* α-cristobalite SiO2(101) with 4.9 single silanols per nm², intact adsorbed 1,2,4-triazole, coverage 0.61 per nm²: r2SCAN on r2SCAN+rVV10 geometries adsorption-induced vacuum level shift ΔE_vac (relative to the surface without adsorbate) -0.31 eV
* amorphous HfO2 with 6.7 OH groups/nm², intact adsorbed butanal, coverage 0.84 × 10¹⁴ cm⁻²: r2SCAN on r2SCAN+rVV10 geometries (remark: one small patch, and a learned potential made the glass; a bond of the surface opens) adsorption-induced vacuum level shift ΔE_vac (relative to the surface without adsorbate) -0.05 eV
* hydroxylated α-Al2O3(0001), with 15.3 bridging OH per nm², adsorbed product of the step O-H* + SiH2(NHtBu)2 → O-SiH2(NHtBu)* + tBuNH2, coverage 0.73 per nm²: r2SCAN on r2SCAN+rVV10 geometries (remark: the product may have lower forms) adsorption-induced vacuum level shift ΔE_vac (relative to the surface without adsorbate) 0.06 eV
* a-Si3N4 surface at coverages of 4.3 nm⁻² for NH2 and 4.3 nm⁻² for NH, intact adsorbed ClF3, coverage 0.86 × 10¹⁴ cm⁻²: r2SCAN on r2SCAN+rVV10 geometries (remark: one small patch, and a learned potential made the glass; the surface is metastable, as it has a lower form; at best metastable, as a reacted form is lower) adsorption-induced vacuum level shift ΔE_vac (relative to the surface without adsorbate) 0.97 eV
* bare Si(100), with buckled dimers (p(2×2)), intact adsorbed SiH2(NMe2)2, coverage 0.85 per nm²: r2SCAN on r2SCAN+rVV10 geometries (remark: partly dissociated, with a bond stretched by over 18%) adsorption-induced vacuum level shift ΔE_vac (relative to the surface without adsorbate) -1.23 eV
* amorphous InGaZnO4 with 6.9 OH groups/nm², intact adsorbed HfCp(NMe2)3, coverage 0.86 × 10¹⁴ cm⁻²: r2SCAN on r2SCAN+rVV10 geometries (remark: one small patch, and a learned potential made the glass; the surface is metastable, as it has a lower form) adsorption-induced vacuum level shift ΔE_vac (relative to the surface without adsorbate) -0.57 eV